compound; space group; functional; mean distance between the barium site and the 10 closest atoms [Å]
Rb2BaZn2S4; No. 12; GGA-PBEsol; 3.305